Calculated properties

Ta3Ru5B2 in P4/mbm, (110) surface, slab: large
functional: the study of adsorption in BEEF-vdW (on RPBE's structures)
standard deviation σ_BEEF of the binding energy of adsorbed CO: 0.24 eV

monoclinic Ta44MnB90 in C2/m
functional: DFT (PBEsol)
formation energy per atom: -0.71 eV/atom

orthorhombic CoGa7Mo8O32 in Fmm2
functional: r2SCAN+U
bulk modulus: 220 GPa

monoclinic GaHf6N3 (20-1) surface in P21/m
functional: DFT (r2SCAN)
surface energy: 1.60 J/m²

monoclinic InSn16(BF4)7F28 (201) surface in Cm
functional: r2SCAN+rVV10
remark: perhaps lowered by a distortion
surface energy: 0.26 J/m²

NaLiCdO2 in P3m1
functional: hybrid DFT (HSE06)
theoretical E_gap: 2.64 eV

Ca2Nb2O7 in P21/c
functional: hybrid DFT (HSE06)
theoretical E_gap: 5.96 eV
lab value: Ca2Nb2O7 (phase not stated): band gap 4.3 eV (powder)

tetragonal CdV2O4 in I41/a
functional: r2SCAN+U
shear modulus: 50 GPa
Young's modulus E: 136 GPa

tetragonal CrZrSbO6 in P42nm
functional: r2SCAN+U
mean atomic volume: 11.5 Å³ per atom

monoclinic CaGe(PO4)2 in C2/c
functional: r2SCAN+rVV10
bulk modulus: 97 GPa

tetragonal Co2Al3 in I4/mmm
functional: DFT (r2SCAN)
formation energy per atom: -0.46 eV/atom

monoclinic Ce3GeTe2 in C2/m
functional: DFT (r2SCAN)
remark: the magnetic order is undecided
maximum magnetic moment on an individual atom: 1.05 μ_B
μ_0M_s: 0.07 T
modulus of the electron spin polarization P(EF): 17 %
FM stabilisation energy against the most favourable competing order: -8 meV per magnetic atom

Ga2V3O8 in P63mc
functional: DFT (r2SCAN)
ρ_calc: 5.22 g/cm3
E_compound − E_competing phases: 12 meV/atom
cohesion energy: 5.70 eV/atom

monoclinic ZrNi3P2 in C2/m
functional: DFT (r2SCAN)
bulk modulus: 202 GPa

AgCuHgGeTe4 in I-4, (103) surface
functional: r2SCAN+rVV10
surface energy: 0.45 J/m²

triclinic RhSn8Ge15O48 (-111) surface in P1
functional: DFT (r2SCAN)
surface energy: 0.92 J/m²

Ti7Ta8RuC16 in P-1
functional: DFT (r2SCAN)
ρ_calc: 10.13 g/cm3
E_compound − E_competing phases: 64 meV/atom
cohesion energy: 7.79 eV/atom
total density of states (TDOS) at EF: 0.24 per eV per atom

Hf in Fm-3m, (210) surface
functional: DFT (r2SCAN)
surface energy: 1.95 J/m²

wurtzite ZnO in P63mc
functional: r2SCAN+rVV10
ρ_calc: 5.77 g/cm3
E_compound − E_competing phases: -954 meV/atom
cohesion energy: 3.93 eV/atom
lab value: density 5.6 g/cm³ (zincite), cohesive energy 174 kcal/mol

Pb3(BO3)2 in C2/m
functional: DFT (r2SCAN)
formation energy per atom: -1.89 eV/atom

monoclinic Sr7Bi16TiO48 in C2/m
functional: hybrid DFT (HSE06)
formation energy per atom: -1.27 eV/atom

rhombohedral InGa4Sb5 in R3m, point defect Mg_{Ga}
functional: the study of a defect (r2SCAN+rVV10, against HSE06's band edges)
ΔEf of the defect at midgap under optimal growth conditions for its formation: 0.25 eV

hexagonal Ta3AsTe3 (12-31) surface in P63/m
functional: r2SCAN+rVV10
surface energy: 0.91 J/m²

orthorhombic rubidium metatitanate (Rb2TiO3) in Cmce
functional: DFT (r2SCAN)
electronic contribution to the dielectric constant from r2SCAN: 2.85